Simulation summary

Calculations on Ga3Al2P4Sb (Imm2) with DFT (PBEsol) yield a polycrystalline transverse sound velocity of 3.365 km s⁻¹ and a θ_D^el of 398.8 K.